Computed values

r2SCAN ΔSCF on r2SCAN+rVV10 geometries gives a surface W atom (bonded to 10 W, and to 2 C of the adsorbate; 0.2 Å above the adsorbate-free surface's top heavy atom) beside intact adsorbed HfCp(NMe2)3 on bare W(110) (coverage 0.88 per nm²) (remark: its lab check passed, but had no case like this; partly dissociated, with a bond stretched by over 18%) a core-level W 4f7/2 binding energy (from the Fermi level, calibrated to one measured line) of 31.52 eV, a core-level W 4f7/2 binding-energy shift (relative to the substrate's own line) of 0.13 eV, an initial-state part of the W 4f7/2 shift (relative to the substrate's own line) of 0.32 eV and a final-state (screening) part of the W 4f7/2 shift (relative to the substrate's own line) of -0.19 eV.